| compound | symmetry | case | theory | result |
|---|---|---|---|---|
| Mg5Ag4 | P63/mcm | - | r2SCAN | enthalpy of formation -0.2 eV atom⁻¹ |
| La2Be2GeO7 | P-421m | - | r2SCAN | compression modulus 152 GPa |
| Cu2MoBr6 (001) surface | C2/m | - | r2SCAN+rVV10 | surface energy 0.1 J/m^2 |
| Er2Mo2C3 | C2/m | - | r2SCAN+rVV10 | D_calc 9.32 g/cm^3; E_compound − E_competing phases -58 meV atom⁻¹; Fermi-level density of states 0.22 per eV per atom |
| cristobalite SiO2 | P41212 | interstitial Li atom | r2SCAN, against HSE06's band edges | donor ionization energy ΔED from the conduction band edge 1.80 eV; depth of the defect's deepest level from the nearer band edge 1.80 eV |
| Pt5Si2 | C2/c | - | r2SCAN | V/N 15 Å3/atom |
| TiPd7Pb2 | I4/mmm | - | r2SCAN | D_calc 11.66 g/cm^3; E_compound − E_competing phases 37 meV atom⁻¹; E_coh 4.31 eV atom⁻¹; Fermi-level density of states 0.48 per eV per atom |
| TaWB | Cmcm | (101) surface | r2SCAN | surface energy 3.0 J/m^2 |